[PET-OMat-S+D3(BJ) (machine-learned potential)] trigonal ordered Mg₁.₅Zn₀.₅SiO₄ in P3̄m1, no. 164: average volume per atom = 11 A^3/atom
[vdW-DF3-opt1] orthorhombic MgNaN in Ama2, no. 40: density of electronic states g(E) within roughly 0.2 eV on either side of the Fermi level = 0.252 states/eV per atom